* Li2HfF6 (P-31m), (11-20) surface, 10.1 Å film: HSE06@PBE calculated smallest direct gap 7.043 eV
* Co2Cu2Al (Imm2, #44), (110) surface plane, film 4.1 angstroms in thickness: DFT (PBEsol) mean distance to the nearest neighbour 2.398 Å, distance between the film's outermost nuclei 2.422 Å, shortest distance between two atoms 2.269 Å
* LaIrSi3 (I4mm, #107), neutral missing La atom (v_{La}), 25-atom simulation cell, with respect to the elemental phases: r2SCAN meta-GGA formation energy 4.79 eV
* MoPI (P63mc, #186), nanosheet, layer number N = 1: rev-vdW-DF2 density of states within about 0.2 eV of the Fermi level 0.900 states/eV per atom
* 3R-CuRhO2, (10-10) surface plane, film 4.5 angstroms in thickness: PW91 work function 5.74 eV
* MgZnSSe (R3m), (11-20) surface, 6.0 Å film: r2SCAN meta-GGA mean distance to the nearest neighbour 2.351 Å, distance between the film's outermost nuclei 4.469 Å, shortest distance between two atoms 2.268 Å
* NiPt2Pd3Si3 (Amm2, #38): DFT-LDA (remark: doubtful: it includes the strain energy of another functional's geometry) energy of mixing from PtPdSi and NiPdSi in the Amm2 structure -29.13 meV/atom
* In2GaAs3 (P3m1, #156): PET-MAD-S 1.6 (machine-learned potential) volume 26.6 Å³ per atom
* RbSn4P3O12 (F-43c, #219): DFT (PBEsol) formation energy -1.91 eV per atom
* PdF4 (I41md, #109), (100) surface plane, film 9.9 angstroms in thickness: DFT (PBEsol) surface energy 0.64 J/m²
* chalcopyrite AgGaS2, neutral antisite Ag on the Ga sublattice (Ag_{Ga}), 32-atom simulation cell, with respect to the elemental phases: r2SCAN meta-GGA formation energy 3.28 eV
* AuIn2 (Fm-3m, #225), (110) surface plane, film 11.5 angstroms in thickness: DFT (PBE) calculated band gap 0.00 eV [observed: bulk AuIn2 (Fm-3m): band gap = 0 eV (a metal, no gap)]
* Sb2S3, nanosheet: DFT (PBEsol) electron affinity 4.76 eV
* GaAl2N3 (P3m1), neutral Li interstitial, 24-atom cell: r2SCAN meta-GGA (remark: doubtful) net spin moment of the cell 0.250 μB, largest spin moment on one atom 0.006 μB
* BiSbSeTe2 (C2/m), sheet, 2 layers: HSE06 hybrid DFT calculated smallest direct gap 0.743 eV
* cotunnite-type CaF2, (010) surface plane, film 5.3 angstroms in thickness: DFT (PBEsol) surface energy 0.60 J/m² [observed: CaF2 (phase not stated): surface energy = 0.45 J/m² (78 K)]
* ilmenite-type ZnSnO3 (R-3, #148), (0001) surface plane, film 9.5 angstroms in thickness: DFT-LDA ionization potential 7.28 eV
* Li6O2ClBr (P4/mmm, #123), substitutional Mn impurity at the Li site (Mn_{Li}) (site 2 of 3), 1 out of 18: r2SCAN meta-GGA (remark: doubtful: differences from other cells or methods may come from unequal k-meshes, smearings or other settings) largest spin moment on one atom 3.187 μB
* BiSb3Se2Te4, nanosheet: r2SCAN+rVV10 electron affinity 4.24 eV
* MoSi4C5 (P3m1), neutral C vacancy (site 4 of 5), 40-atom cell: DFT-LDA (remark: doubtful: the average over energy may be far from the value at the Fermi level itself, and can even change the other way) density of states within about 0.4 eV of the Fermi level 0.252 states/eV per atom
* In3Ga3As4PSb (Pm, #6): PET-OMat-S (machine-learned potential) volume 27.2 Å³ per atom
* wolframite-type InTaO4, neutral antisite Ta on the In sublattice (Ta_{In}), supercell size: 24 atoms: DFT (PBEsol) (remark: doubtful) net spin moment of the cell 0.405 μB, largest spin moment on one atom 0.173 μB
* Mo4S4Se3Te (P3m1), In substituting for Mo (site 1 of 4), 1 in 12: PET-OMat-S+D3(BJ) (machine-learned potential) substitution energy 3.53 eV
* Pd2BiSb (P-6m2, #187), neutral Sb self-interstitial (Sb_{i}), supercell size: 32 atoms: DFT (PBE) density of states within about 0.4 eV of the Fermi level 0.480 states/eV per atom